Calculated properties

optB88-vdW//rev-vdW-DF2 run on Al(CH3)F/Ru(0001) adsorption system (remark: the same calculation in rev-vdW-DF2 missed its lab check; some starts fell apart, so it may be short-lived) finished: reaction energy to form it from solid aluminum and gaseous CH4, HF and H2 = -2.48 eV